Computed values

At the rVV10 level, HfSe3SnTe (P3m1) shows a bulk modulus of 33 GPa.
At the r²SCAN level, AgPdScZn (Imm2) shows a volume of 16.6 Å³/atom.
At the HSE level, TaV2C (P63/mmc) shows a density of states within about 0.2 eV of the Fermi level of 0.708 states/eV per atom.
At the GGA-PBEsol level, B4Co2Ta (Immm) shows an elastic Debye temperature of 750.5 K.
At the r²SCAN level, AlAs2B3P2 (P3m1) shows a volume of 14.6 Å³/atom.
According to HSE, cubic CZr (+2% uniaxial strain along [111]) has a calculated band gap of 0.00 eV.
According to HISS, Ni2PdPt3Sb6 (R-3) has a calculated band gap of 0.00 eV.
At the HSE level, ordered CsSr0.5Ca0.5Br3 (Fm-3m) shows a volume of 40.4 Å³/atom.